DFT results

## CeB2O4F [#61]
r2SCAN+U results
average net Bader charge per Ce atom: 2.33 e
average net Bader charge per B atom: 2.43 e
average net Bader charge per O atom: -1.59 e
average net Bader charge per F atom: -0.81 e

## D019 yttrium trialuminide [#194]
DFT (r2SCAN) results
average net Bader charge per Y atom: 1.43 e
average net Bader charge per Al atom: -0.48 e

## Ni6SiS2 [#107]
DFT (r2SCAN) results
average net Bader charge per Ni atom: 0.13 e
average net Bader charge per Si atom: 0.47 e
average net Bader charge per S atom: -0.64 e

## CaAc2InN [#123]
r2SCAN+rVV10 results
average net Bader charge per Ca atom: 1.30 e
average net Bader charge per Ac atom: 1.45 e
average net Bader charge per In atom: -2.21 e
average net Bader charge per N atom: -2.00 e

## Zr3V2Ga3 [#193]
DFT (r2SCAN) results
average net Bader charge per Zr atom: 1.12 e
average net Bader charge per V atom: 0.62 e
average net Bader charge per Ga atom: -1.53 e

## CuAuS4 [P21/m]
DFT (r2SCAN) results
average net Bader charge per Cu atom: 0.57 e
average net Bader charge per Au atom: 0.40 e
average net Bader charge per S atom: -0.24 e

## Cu5Au5Zn2 [#12]
DFT (r2SCAN) results
average net Bader charge per Cu atom: 0.23 e
average net Bader charge per Au atom: -0.46 e
average net Bader charge per Zn atom: 0.57 e

## MnCu12Zn3 [#123]
DFT (r2SCAN) results
average net Bader charge per Mn atom: 0.69 e
average net Bader charge per Cu atom: -0.11 e
average net Bader charge per Zn atom: 0.23 e

## Cs3Ac2ScS6 [#12]
r2SCAN+rVV10 results
average net Bader charge per Cs atom: 0.78 e
average net Bader charge per Sc atom: 1.91 e
average net Bader charge per Ac atom: 2.06 e
average net Bader charge per S atom: -1.40 e

## Rb3TlAu6Se5 [#157]
r2SCAN+rVV10 results
average net Bader charge per Rb atom: 0.82 e
average net Bader charge per Tl atom: 0.50 e
average net Bader charge per Au atom: -0.12 e
average net Bader charge per Se atom: -0.44 e

## TiTaB4 [#71]
DFT (r2SCAN) results
average net Bader charge per Ti atom: 1.50 e
average net Bader charge per Ta atom: 1.55 e
average net Bader charge per B atom: -0.76 e

## ZrPd7Al2 [#139]
DFT (r2SCAN) results
average net Bader charge per Zr atom: 1.82 e
average net Bader charge per Pd atom: -0.82 e
average net Bader charge per Al atom: 1.97 e

## La6PdAg5 [#65]
DFT (r2SCAN) results
average net Bader charge per La atom: 1.33 e
average net Bader charge per Pd atom: -1.65 e
average net Bader charge per Ag atom: -1.26 e

## CuCrIrO6 [Cc]
r2SCAN+U results
average net Bader charge per Cu atom: 1.33 e
average net Bader charge per Cr atom: 2.08 e
average net Bader charge per Ir atom: 2.19 e
average net Bader charge per O atom: -0.93 e

## CaAgBi [#62]
r2SCAN+rVV10 results
average net Bader charge per Ca atom: 1.39 e
average net Bader charge per Ag atom: -0.28 e
average net Bader charge per Bi atom: -1.11 e

## Cu2CdGeS4 [I-42m]
DFT (r2SCAN) results
average net Bader charge per Cu atom: 0.54 e
average net Bader charge per Cd atom: 0.94 e
average net Bader charge per Ge atom: 1.36 e
average net Bader charge per S atom: -0.84 e